Computed values

[r²SCAN] ZrCrB (P4/nmm), neutral Zr vacancy, 24-atom cell: electronic density of states near the Fermi level (within about 0.4 eV) = 0.533 states/eV per atom, spin polarisation of the electronic states near the Fermi level = 0.14 %, largest local spin magnetic moment μ_spin = 0.201 Bohr magnetons
[HSE] Y2AuAg3 (P4mm), (110) surface, 7.8 Å film (remark: doubtful: it includes the strain energy of another functional's geometry): γ_surf = 1.0 J/m2
[r²SCAN] Al1 Sr1 (R-3m), (11-20)-oriented surface, 4.5 Å thick: electronic density of states near the Fermi level (within about 0.2 eV) = 1.036 states/eV per atom
[r2SCAN+SOC] Nb13 Rh3 (Amm2): electronic density of states near the Fermi level (within about 0.4 eV) = 0.799 states/eV per atom
[BEEF-vdW] Y3LuNi16Cd4 (P-43m): ΔHf = -0.4 eV atom⁻¹
[GGA-PBEsol] Li1 O2 Pr1 (P21/c): largest local spin magnetic moment μ_spin = 1.848 Bohr magnetons
[DFT-LDA] As8 V1 W1 (C2): electronic density of states near the Fermi level (within about 0.4 eV) = 0.351 states/eV per atom
[HISS] Nb3TeCl7 (P-3m1), sheet, 2 layers: ionization energy = 6.0 eV
[BEEF-vdW] Np1 O1 S1 (P4/nmm), neutral O monovacancy, 24 atoms per supercell: electronic density of states near the Fermi level (within about 0.4 eV) = 1.259 states/eV per atom, spin polarisation of the electronic states near the Fermi level = 99.94 %, total magnetization of the cell = 26 Bohr magnetons, largest local spin magnetic moment μ_spin = 3.366 Bohr magnetons
[r²SCAN] Ag1 Sr2 (C2/m), (001)-oriented surface, 15.0 Å thick: electronic density of states near the Fermi level (within about 0.2 eV) = 0.826 states/eV per atom
[HSE] Zn5Se2Te3 (Imm2), neutral Zn vacancy (next to 3 Se and 1 Te), 30-atom cell: calculated width of the largest electronic gap close to EF = 2.062 eV, calculated E_LUMO − E_HOMO = 0.000 eV
[PET-OMat-S+D3(BJ) (machine-learned potential)] Sc2InN3 (Pmmm), neutral N interstitial, 24-atom cell, from the pure elements: ΔEf = 3.1 eV